formula & method & remark & activation enthalpy at 298 K (from separated reactants, singlet path) [kJ/mol] \\
\hline
gas-phase silylation reaction CuI + SiH₂Cl₂ → Cu(SiHCl₂) + HI & r2SCAN-D4//ωB97X-D3(BJ) & not checked against measurements; the saddle lies below the separated products & 18.9 \\